Computed values

Task: estimate the r2SCAN+rVV10 result for H$_2$O adsorption on hydroxylated hexagonal La$_2$O$_3$(0001), OH coverage 10.0 nm⁻² (not dissociated, surface concentration 0.83E14 cm-2) (remark: one of several forms of this termination; the surface is metastable, as it has a lower form).
Answer: net Bader charge of the adsorbate -0.06 e and adsorption-induced vacuum level shift -0.06 eV

Task: estimate the rev-vdW-DF2 result for the Mo(NO) adsorbate on Mo(111) (remark: some starts fell apart, so it may be short-lived).
Answer: minimum Mo(ads)-Mo(surf) bond distance 2.54 Å, shortest N-Mo distance (adsorbate N, surface Mo) 2.04 Å, Mo–N bond length in the adsorbate 2.12 Å, Mo–O bond length in the adsorbate 2.00 Å and N–O bond length in the adsorbate 1.39 Å

Task: estimate the HSE06 ΔSCF on r2SCAN+rVV10 geometries result for a surface Si atom (bonded to 4 O, and to O of the adsorbate; 1.5 Å below the adsorbate-free surface's top heavy atom) beside intact adsorbed tBuCOOH on dried a-SiO$_2$ slab with a free OH coverage of 1.4 nm⁻² and strained Si exposed at the surface (adsorption density 0.69 nm⁻²) (remark: its lab check passed, but had no case like this; one small patch, and a learned potential made the glass; the surface is metastable, as it has a lower form; at best metastable, as a reacted form is lower).
Answer: E$_B$(Si 2p3/2) (adsorbate-free surface E$_{vac}$ = 0, calibrated to one experimental line) 109.71 eV and Si 2p3/2 CLS relative to the substrate component 0.86 eV

Q: What does ωB97M-V/SMD//B3LYP-D4 with no outer waters give for the aqueous conversion of [Ni(C2H8N2)(OH)(H2O)3]⁺ (octahedral, triplet, ligand bound by 2 amine N) to [Ni(C2H8N2)(OH)(H2O)2]⁺ (square pyramidal, triplet, ligand bound by 2 amine N) (balanced by liquid water; ligand, in any protonation state: ethylenediamine) (remark: not checked against measurements)?
A: The standard Gibbs energy change at 25 °C is 4.7 kJ/mol.

Q: What does a collision-limit estimate on ωB97M(2)//PBE0-D3(BJ) give for the gas-phase reaction RhCp(CO)(PMe3) → RhCp(PMe3) + CO (remark: not checked against measurements; a ground state's spin is unsure)?
A: The log10 of an upper bound on the high-pressure rate constant in s⁻¹ at 200 °C is -10.9, the log10 of an upper bound on the high-pressure rate constant in s⁻¹ at 300 °C is -5.7 and the log10 of an upper bound on the high-pressure rate constant in s⁻¹ at 400 °C is -2.1.

Q: What does rev-vdW-DF2 give for the surface reaction Ta(NH$_2$)F$_3$(a) → Ta(NH$_2$)F$_2$(a) + F(a) on the N termination of ε-TaN(10$\bar{1}$1)?
A: The length of the breaking Ta-F bond in the transition state is 3.03 Å, the magnitude of the TS imaginary frequency with the slab atoms held fixed is 60 cm-1, the net Bader charge of the adsorbate at the transition state is -0.63 e and the ZPE correction to the forward barrier is -0.03 eV.

Q: What does DFT-r2SCAN give for a substitutional platinum impurity at the indium site (PtIn) in zinc-blende InP in F$\bar{4}$3m, No. 216 (charge state -1) (remark: rough, as its electronic state depends on the k-points)?
A: The minimum principal value of the onsite force-constant tensor Φ$_{ii}$ of the platinum atom is 6.3 eV/Å², the intermediate principal value of the onsite force-constant tensor Φ$_{ii}$ of the platinum atom is 11.5 eV/Å² and the Pt self-force constant along the stiffest principal axis is 11.5 eV/Å².

Task: estimate the ωB97M-V//r2SCAN+rVV10 result for an inhibitor layer of butylphosphonic acid (bound by BuPO3H2 → PC4H10O3* + H*) on AlN(0001) with 75% of the surface Al atoms bearing NH$_2$ and 25% bearing NH$_3$ (A = 1.00 nm² per cell) (remark: r2SCAN+rVV10 missed its lab check on layers' densities and losses; the polar slab has an unscreened field; this layer may not form).
Answer: θ$_{sat}$, until sites run out or further molecules gain over 0.5 eV less than the first 4.0 molecules per nm²